{"formula": "Ge5 Se5 Sn1 Te1", "sg": "P2/m, No. 10", "case": "at 2 GPa", "xc": "r2SCAN", "power reflection coefficient at 589 nm [%]": 74.47, "refractive index at 589 nm": 4.395, "extinction coefficient at 589 nm": 6.306, "refractive index at 193 nm": 1.004, "extinction coefficient at 193 nm": 1.368}
{"formula": "Au3 Lu2 Y1", "sg": "P4/mmm, No. 123", "xc": "PBEsol", "remark": "doubtful: two programs disagree under PBEsol", "power reflection coefficient at 589 nm [%]": 56.36, "refractive index at 589 nm": 1.243, "refractive index at 193 nm": 1.620}
{"formula": "As3 Ga5 In3 N5", "sg": "Pmm2, No. 25", "xc": "MVS", "power reflection coefficient at 589 nm [%]": 21.20, "refractive index at 589 nm": 2.687, "extinction coefficient at 589 nm": 0.213, "extinction coefficient at 193 nm": 2.141}
{"formula": "Al1 F6 Tl2", "sg": "C2/m, No. 12", "xc": "mBEEF", "power reflection coefficient at 589 nm [%]": 5.429, "refractive index at 589 nm": 1.278, "extinction coefficient at 589 nm": 0.465, "refractive index at 193 nm": 1.546, "extinction coefficient at 193 nm": 0.347}
{"formula": "Au2 Pd1 Zn2", "sg": "R3̄m, No. 166", "xc": "r2SCAN", "power reflection coefficient at 589 nm [%]": 69.86, "refractive index at 589 nm": 1.459, "extinction coefficient at 589 nm": 3.650, "extinction coefficient at 193 nm": 1.605}
{"formula": "In4 N1 P3", "sg": "Pmm2, No. 25", "xc": "r2SCAN", "power reflection coefficient at 589 nm [%]": 29.49, "refractive index at 589 nm": 3.284, "extinction coefficient at 589 nm": 0.525, "refractive index at 193 nm": 1.741, "extinction coefficient at 193 nm": 2.356}
{"formula": "Ga1 Mg1 Pt1", "sg": "I4mm, No. 107", "xc": "PBEsol", "power reflection coefficient at 589 nm [%]": 51.56, "refractive index at 589 nm": 3.402, "extinction coefficient at 589 nm": 2.952, "extinction coefficient at 193 nm": 2.242}
{"formula": "Cu1 O3 Y1", "sg": "R3̄c, No. 167", "xc": "MS-B86bl", "power reflection coefficient at 589 nm [%]": 28.70, "refractive index at 589 nm": 1.638, "extinction coefficient at 589 nm": 1.493, "refractive index at 193 nm": 2.392, "extinction coefficient at 193 nm": 0.438}
{"formula": "Bi1 Ca2 O6 Pb1", "sg": "R3, No. 146", "xc": "PBEsol", "power reflection coefficient at 589 nm [%]": 22.00, "refractive index at 193 nm": 2.534, "extinction coefficient at 193 nm": 1.192}
{"formula": "ThCuSbO", "sg": "P4/nmm", "xc": "r2SCAN", "power reflection coefficient at 589 nm [%]": 45.36, "refractive index at 589 nm": 4.259, "extinction coefficient at 589 nm": 1.877, "refractive index at 193 nm": 1.780, "extinction coefficient at 193 nm": 1.756}
{"formula": "Ag2 Br6 W1", "sg": "R3̄, No. 148", "xc": "r2SCAN", "power reflection coefficient at 589 nm [%]": 18.59, "refractive index at 589 nm": 2.236, "extinction coefficient at 589 nm": 0.718, "refractive index at 193 nm": 2.253, "extinction coefficient at 193 nm": 0.875}
{"formula": "purple plague (AuAl2)", "sg": "Fm-3m", "case": "+1.5% shear strain between [001] and [110]", "xc": "PBEsol", "power reflection coefficient at 589 nm [%]": 23.45, "refractive index at 589 nm": 1.915, "extinction coefficient at 589 nm": 1.228, "refractive index at 193 nm": 0.724, "extinction coefficient at 193 nm": 1.998}
{"formula": "Zr2Ta2NbRu", "sg": "C2/m", "xc": "v2-sregTM", "power reflection coefficient at 589 nm [%]": 65.67, "refractive index at 589 nm": 3.713, "extinction coefficient at 589 nm": 4.588, "refractive index at 193 nm": 1.187, "extinction coefficient at 193 nm": 2.625}
{"formula": "C1 Ru6 Ti2", "sg": "Fm3̄m, No. 225", "xc": "PBEsol", "power reflection coefficient at 589 nm [%]": 62.21, "refractive index at 193 nm": 1.316}
{"formula": "B2Al3N3P2", "sg": "R3m", "xc": "PBEsol", "power reflection coefficient at 589 nm [%]": 14.79, "refractive index at 589 nm": 1.995, "extinction coefficient at 589 nm": 0.628, "refractive index at 193 nm": 2.503, "extinction coefficient at 193 nm": 1.950}
{"formula": "Ag1 Cu5 P1", "sg": "P4/mmm, No. 123", "case": "+6.75% shear strain between [110] and [001]", "xc": "r2SCAN", "power reflection coefficient at 589 nm [%]": 57.25, "refractive index at 589 nm": 2.290, "extinction coefficient at 589 nm": 3.256, "refractive index at 193 nm": 1.266, "extinction coefficient at 193 nm": 1.658}
{"formula": "Ga1 Si1 V4", "sg": "P4/mmm, No. 123", "xc": "r2SCAN", "power reflection coefficient at 589 nm [%]": 53.94, "refractive index at 589 nm": 3.965, "extinction coefficient at 589 nm": 3.127, "refractive index at 193 nm": 1.753, "extinction coefficient at 193 nm": 2.061}
{"formula": "N1 O2 Sr1 Ta1", "sg": "Pmc2₁, No. 26", "xc": "PBEsol", "remark": "doubtful: two programs disagree under PBEsol", "power reflection coefficient at 589 nm [%]": 23.57, "extinction coefficient at 193 nm": 1.193}
{"formula": "Al2 As1 Ga1 N2", "sg": "I4mm, No. 107", "xc": "PBEsol", "remark": "doubtful: the result may have an error that comes from the set-up or the analysis", "power reflection coefficient at 589 nm [%]": 19.98, "refractive index at 589 nm": 1.702, "extinction coefficient at 589 nm": 1.099}
{"formula": "F4 O2 Rb2 Te1", "sg": "I4/m, No. 87", "xc": "PBEsol", "power reflection coefficient at 589 nm [%]": 5.586, "refractive index at 589 nm": 1.619, "extinction coefficient at 589 nm": 0.000, "refractive index at 193 nm": 1.519}
{"formula": "Mo4 Si3 W1", "sg": "I4/mcm, No. 140", "xc": "LAK", "power reflection coefficient at 589 nm [%]": 50.69, "refractive index at 589 nm": 3.396, "extinction coefficient at 589 nm": 2.868, "refractive index at 193 nm": 2.127, "extinction coefficient at 193 nm": 2.079}
{"formula": "Ti3Au5", "sg": "P4/mmm", "xc": "PBEsol", "power reflection coefficient at 589 nm [%]": 47.59, "refractive index at 589 nm": 3.361, "extinction coefficient at 589 nm": 2.575, "refractive index at 193 nm": 1.316, "extinction coefficient at 193 nm": 2.670}
{"formula": "V2O5", "sg": "Pnma", "xc": "PBEsol", "remark": "doubtful: two programs disagree under PBEsol", "power reflection coefficient at 589 nm [%]": 20.66, "refractive index at 589 nm": 2.666, "refractive index at 193 nm": 2.061, "extinction coefficient at 193 nm": 1.330, "lab value": "V2O5 (Pmmn): refractive index = 2.42"}
{"formula": "Al2GaP2As", "sg": "I4mm", "xc": "PBEsol", "power reflection coefficient at 589 nm [%]": 47.80, "refractive index at 589 nm": 4.915, "extinction coefficient at 589 nm": 1.637, "refractive index at 193 nm": 0.978, "extinction coefficient at 193 nm": 2.787}
{"formula": "Mn5Si3-type Ti₅Si₃", "xc": "mBEEF", "power reflection coefficient at 589 nm [%]": 57.12, "refractive index at 589 nm": 3.164, "extinction coefficient at 589 nm": 3.490, "refractive index at 193 nm": 2.192, "extinction coefficient at 193 nm": 2.218}
{"formula": "O8 Rh1 S1 Se1", "sg": "Cm, No. 8", "case": "at 8 GPa", "xc": "r2SCAN+D3(BJ)", "power reflection coefficient at 589 nm [%]": 13.80, "refractive index at 589 nm": 2.153, "extinction coefficient at 589 nm": 0.222, "refractive index at 193 nm": 1.604, "extinction coefficient at 193 nm": 0.777}
{"formula": "F1 Pb1 Sb1 Zn1", "sg": "P4/nmm, No. 129", "xc": "PBEsol", "power reflection coefficient at 589 nm [%]": 49.55, "refractive index at 589 nm": 4.964, "extinction coefficient at 589 nm": 1.947, "refractive index at 193 nm": 0.824, "extinction coefficient at 193 nm": 1.898}
{"formula": "NiGe", "sg": "P63/mmc", "xc": "AM05", "power reflection coefficient at 589 nm [%]": 57.70, "refractive index at 589 nm": 2.623, "extinction coefficient at 589 nm": 3.417, "refractive index at 193 nm": 1.267, "extinction coefficient at 193 nm": 2.354}
{"formula": "ordered ZnS₀.₂Te₀.₈", "sg": "R3̄m, No. 166", "xc": "r2SCAN", "power reflection coefficient at 589 nm [%]": 33.77, "refractive index at 589 nm": 3.631, "extinction coefficient at 589 nm": 0.696, "refractive index at 193 nm": 1.276, "extinction coefficient at 193 nm": 1.927}
{"formula": "Mo3 O8 Sr2", "sg": "C2/m, No. 12", "xc": "rMS-RPBEl", "power reflection coefficient at 589 nm [%]": 22.80, "refractive index at 589 nm": 2.038, "extinction coefficient at 589 nm": 1.153, "refractive index at 193 nm": 2.424, "extinction coefficient at 193 nm": 0.723}
{"formula": "RuPdSi", "sg": "P4/nmm", "case": "on the lattice of CoPdSi", "xc": "PBEsol", "power reflection coefficient at 589 nm [%]": 47.81, "refractive index at 589 nm": 2.163, "extinction coefficient at 589 nm": 2.564, "refractive index at 193 nm": 1.843, "extinction coefficient at 193 nm": 1.794}
{"formula": "Ga2AlB2N5", "sg": "Imm2", "xc": "HSE06+BSE", "power reflection coefficient at 589 nm [%]": 15.79, "refractive index at 589 nm": 2.319}